DFT results

crystal & space group & system & functional & remark & result \\
\hline
SnGe$_{3}$ & R$\bar{3}$m & uniaxially strained by +1% along [11$\bar{2}$0] & SevenNet-l3i5 (machine-learned potential) & - & ΔE vs. the undeformed cell 0.410 meV per atom; σ$_{uniaxial}$ (tensile > 0) 0.518 GPa \\
Ga$_{2}$InBSb$_{4}$ & Pm & +3% biaxial strain in (001), no Poisson relaxation & r2SCAN meta-GGA & - & ΔE vs. the undeformed cell 19.06 meV per atom; mean in-plane stress σ$_{∥}$ (positive = tensile) 3.451 GPa \\
Nowotny–Juza lithium zinc nitride & - & uniaxially strained by -1% along [111] & PET-OMat-S+D3(BJ) (machine-learned potential) & - & ΔE vs. the undeformed cell 0.601 meV per atom; σ$_{uniaxial}$ (tensile > 0) -2.001 GPa \\
LaAg$_{5}$Ba$_{2}$Se$_{5}$S & Cm & +0.5% (010) biaxial strain & DFT (PBEsol) & - & ΔE vs. the undeformed cell 0.340 meV per atom; mean in-plane stress σ$_{∥}$ (positive = tensile) 0.437 GPa \\
CdSiBi$_{2}$ & I$\bar{4}$2d & uniaxially strained by +2% along [100] & DFT-LDA & - & ΔE vs. the undeformed cell 1.481 meV per atom; σ$_{uniaxial}$ (tensile > 0) 0.764 GPa \\
AlB2N3 & I-4m2 & +0.5% biaxial strain in the (001) plane & PET-OMat-S (machine-learned potential) & - & ΔE vs. the undeformed cell 0.690 meV per atom; mean in-plane stress σ$_{∥}$ (positive = tensile) 2.973 GPa \\
Al$_{2}$BAs$_{3}$ & P3m1 & +3% (0001) biaxial strain & r2SCAN meta-GGA & - & ΔE vs. the undeformed cell 18.92 meV per atom; mean in-plane stress σ$_{∥}$ (positive = tensile) 4.846 GPa \\
SnGe$_{3}$Si$_{6}$ & I$\bar{4}$m2 & uniaxially strained by -1% along [110] & DFT-LDA & - & ΔE vs. the undeformed cell 0.746 meV per atom; σ$_{uniaxial}$ (tensile > 0) -1.110 GPa \\
rock-salt SrO & Fm-3m & +2.4% biaxial strain in the (110) plane, other dimensions held & PET-OMAD-S (machine-learned potential) & - & ΔE vs. the undeformed cell 12.40 meV per atom; mean in-plane stress σ$_{∥}$ (positive = tensile) 4.684 GPa \\
MoZrS$_{4}$ & Pm & +3% biaxial strain in (001), no Poisson relaxation & GFN1-xTB (tight binding) & doubtful: it relaxed to a cell whose proportions differ from the given one's by over 8% & ΔE vs. the undeformed cell 18.43 meV per atom; mean in-plane stress σ$_{∥}$ (positive = tensile) 4.762 GPa \\
Al$_{2}$Ga$_{2}$ScN$_{5}$ & R3m & -0.5% (0001) biaxial strain & PET-OMat-S (machine-learned potential) & - & ΔE vs. the undeformed cell 0.740 meV per atom; mean in-plane stress σ$_{∥}$ (positive = tensile) -1.982 GPa \\
mercury(II) fluoride & Pnma & +3% uniaxial deformation along [100], cell otherwise fixed & DFT (PBEsol) & - & ΔE vs. the undeformed cell 4.560 meV per atom; σ$_{uniaxial}$ (tensile > 0) 3.645 GPa \\